orthorhombic OSc6 (Pnma)
functional: r²SCAN
density of electronic states at ε_F: 0.80 per eV per atom